First-principles data

Compound & Space group & Case & experiment & Functional & Result \\
\hline
Cr2 Rh3 & I4/mmm & - & - & r2SCAN meta-GGA & density 10.13 g/cm³; energy above competing phases 24 meV/atom; cohesive energy 4.79 eV/atom; states at Fermi level 1.01 per eV per atom \\
B1 strontium oxide & - & - & density = 5.1 g/cm³ (rock-salt), cohesive energy = 239.8 kcal/mol (atomization energy per formula unit) & r2SCAN meta-GGA & density 5.01 g/cm³; energy above competing phases -830 meV/atom; cohesive energy 5.29 eV/atom \\
B1 Mg2 Ni6 & Fm-3m & - & - & r2SCAN meta-GGA & energy of formation -0.23 eV/atom \\
Ba1 Nb2 O11 P2 & R-3m & - & - & r2SCAN meta-GGA & energy of formation -2.85 eV/atom \\
AgCr3O8 & C2/m & - & - & r2SCAN+U & largest atomic moment 2.32 μB; magnetisation 0.00 T; lead of parallel spins over the best other order -4 meV per magnetic atom \\
orthorhombic cobalt ditelluride & Pnnm & - & - & r2SCAN meta-GGA & largest atomic moment 1.17 μB; magnetisation 0.17 T; size of the spin polarisation at Fermi level 100 %; lead of parallel spins over the best other order 86 meV per magnetic atom \\
rock-salt titanium carbide & Fm-3m & - & density = 4.92 g/cm³ (face centered cubic), cohesive energy = 7.1 eV per atom (cubic, atomization energy from thermochemical data at 298 K) & r2SCAN meta-GGA & density 4.91 g/cm³; energy above competing phases -47 meV/atom; cohesive energy 7.12 eV/atom; states at Fermi level 0.12 per eV per atom \\
(10-10)-oriented N3 Sc4 Si1 surface & P6$_{3}$/mmc & - & - & r2SCAN meta-GGA & surface energy 1.48 J/m2 \\
Mg2 O4 Ru1 & P4$_{1}$22 & bands: r2scan & - & constrained RPA (on r2SCAN's bands without spin) & repulsion U in the frontier d bands by constrained RPA 3.2 eV; Hund's coupling J in the frontier d bands by constrained RPA 0.30 eV; ratio U/W of the frontier d bands by constrained RPA 2.08; ratio of the cost of moving an electron between two ions to its orbitals' spread by hopping 1.42 \\
Rb2AsCl5 & I4mm & - & - & r2SCAN+rVV10 & bulk modulus 16 GPa \\
ordered Zr$_{0.75}$Ti$_{0.25}$Fe$_{2}$ & R3m & - & - & r2SCAN meta-GGA & calculated band gap 0.00 eV \\
Ba1 F5 Y1 & C2/c & - & - & r2SCAN meta-GGA & density 5.09 g/cm³; energy above competing phases 8 meV/atom; cohesive energy 5.89 eV/atom \\
(1 0 5)-oriented Al4 Fe5 Si1 surface & P4/mmm & - & - & r2SCAN meta-GGA & surface energy 1.61 J/m2 \\
Ir2 O6 Sr1 & P-31m & - & - & HSE06 hybrid DFT & calculated band gap 1.35 eV \\
Co3 Fe1 Ge1 & Cmcm & - & - & r2SCAN meta-GGA & mass that the first step takes up as S 10.5 % \\
(1 1 1)-oriented TiSi2-type titanium digermanide surface & - & - & - & r2SCAN meta-GGA & surface energy 1.26 J/m2 \\